- B$_{6}$Sb in #221: DFT-PBE net spin moment 0.00 μB per atom
- CsSn$_{2}$IrS$_{6}$ in #162: DFT-PBE net spin moment 0.00 μB per atom
- LiH$_{3}$F$_{4}$ in #36: DFT-r2SCAN net spin moment 0.00 μB per atom
- La$_{5}$NiPb$_{2}$ in #140: DFT-r2SCAN net spin moment 0.08 μB per atom
- NaCa4Ge3 in I4/mcm: DFT-r2SCAN net spin moment 0.02 μB per atom
- GdTi$_{2}$B$_{6}$ in #51: DFT-PBE net spin moment 0.00 μB per atom
- Pb$_{2}$Cu(BO$_{3}$)$_{2}$ in #12: r²SCAN+rVV10 net spin moment 0.00 μB per atom
- NaLaNiRuO6 in C2/c: r²SCAN+U (remark: the magnetic order is undecided) net spin moment 0.40 μB per atom
- U$_{2}$W$_{3}$Si$_{4}$ in #14: DFT-PBE net spin moment 0.41 μB per atom
- CdZnPN$_{3}$ in #9: HSEsol net spin moment 0.00 μB per atom
- Ag$_{3}$SO$_{4}$ in #225: r²SCAN+D4 net spin moment 0.00 μB per atom
- FeVF$_{8}$ in #4: r²SCAN+U net spin moment 0.00 μB per atom